At the PBE level, H3PO2 (space group P21212) shows a computed direct band gap of 5.93 eV.